Computed values

With r2SCAN, we obtain for In5AlP5Sb in Pmm2 (-2% uniaxial strain along [100]) a longest distance from Al to its first shell of neighbours of 2.427 Å and a mean transverse strain of 0.544 %.

Calculations on CoAl2SO8 in Cmmm with HSE06 yield a longest distance from Al to its first shell of neighbours of 2.010 Å.

Calculations on magnesium aluminum silicide (Mg2AlSi2) in Immm (+0.8% uniaxial strain along [010]) with r2SCAN yield a longest distance from Al to its first shell of neighbours of 2.559 Å and a mean transverse strain of -0.126 %.

Calculations on In3AlSbP2As in Ima2 (+2% biaxial strain in the (001) plane) with HSE06 yield a longest distance from Al to its first shell of neighbours of 2.648 Å and a strain normal to the (001) plane of -2.107 %.

Calculations on intermetallic Mg12Ag2AlGa in Cmmm (-0.5% biaxial strain in the (001) plane) with PBEsol yield a longest distance from Al to its first shell of neighbours of 3.223 Å and a strain normal to the (001) plane of 0.618 %.

With r2SCAN, we obtain for ordered Ga0.4Al0.6P in Cm (+1.5% uniaxial strain along [100]) a longest distance from Al to its first shell of neighbours of 2.385 Å and a mean transverse strain of -0.296 %.

With PBEsol, we obtain for MnAl2Ge in Cmcm a longest distance from Al to its first shell of neighbours of 3.030 Å.

Calculations on In2Al6AsPSb6 in Cm (-1.5% biaxial strain in the (001) plane) with HSE06 yield a longest distance from Al to its first shell of neighbours of 2.699 Å and a strain normal to the (001) plane of 0.822 %.

With r2SCAN, we obtain for BaCaAl4Se4Te4 in C222 (+1.5% uniaxial strain along [010]) a longest distance from Al to its first shell of neighbours of 2.657 Å and a mean transverse strain of -0.304 %.

Calculations on aluminum indium antimonide (AlIn2Sb3) in Imm2 (-1% uniaxial strain along [100]) with r2SCAN yield a longest distance from Al to its first shell of neighbours of 3.725 Å and a mean transverse strain of 0.059 %.

With r2SCAN, we obtain for InAl7N2P6 in Pmm2 (-1.2% uniaxial strain along [010]) a longest distance from Al to its first shell of neighbours of 2.392 Å and a mean transverse strain of 0.332 %.

Calculations on iron aluminum silicide (FeAlSi2) in Cmcm (+4.5% uniaxial strain along [001]) with r2SCAN yield a longest distance from Al to its first shell of neighbours of 2.872 Å and a mean transverse strain of -0.986 %.